Simulation summary

## Ir3Zr3SiP2 in P-62m, hexagonal
DFT (PBEsol) results
G: 91 GPa
modulus of elasticity in tension: 242 GPa

## Bi2O3(SeO4) in P21/c
HSE06 hybrid DFT results
theoretical minimum direct band gap: 1.99 eV
theoretical band gap including spin-orbit coupling: 1.99 eV

## SbBF8 in Cmcm, orthorhombic, (131) surface
r2SCAN+rVV10 results
surface energy σ: 0.13 J m⁻²

## GaHgS2Cl in Cmc2_1, orthorhombic
r2SCAN+rVV10 results
E_form: -0.74 eV atom⁻¹

## beta-Sn in I4_1/amd, tetragonal
r2SCAN+rVV10 results
density: 7.27 g/cm3
atomization energy per atom: 3.39 eV atom⁻¹
DOS(E_F): 0.429 per eV per atom
lab value: density 7.29 g/cm³ (β (white, body-centred tetragonal)), cohesive energy 3.12 eV per atom (0 K)

## 2H-WTe2 in P6_3/mmc, hexagonal, neutral tellurium vacancy defect
r2SCAN+rVV10 results
vacancy-induced change in total magnetic moment: 0.00 Bohr magnetons

## half-Heusler ZrNiGe in F-43m, temperature: 300, doping: 20
a constant relaxation time in r2SCAN with spin-orbit coupling results
Seebeck coefficient at 300 K and an electron concentration of 10²⁰ cm⁻³ in the constant relaxation time approximation: -199 uV/K
constant-relaxation-time thermoelectric power for 10²⁰ holes/cm³ at 300 K: 235 uV/K

## Th2ZrN4 in Pbam, neutral N vacancy
r2SCAN meta-GGA results
vacancy-induced change in total magnetic moment: 0.00 Bohr magnetons